Computed values

W(CO)6 on an unpassivated Ge(100) wafer surface, p(2×2) with buckled dimers, non-dissociative adsorption, θ = 0.78 nm⁻²
functional: r2SCAN+rVV10
remark: at best metastable, as a reacted form is lower in r2SCAN+rVV10
closest nonbonded contact between adsorbate O and surface Ge: 3.23 Å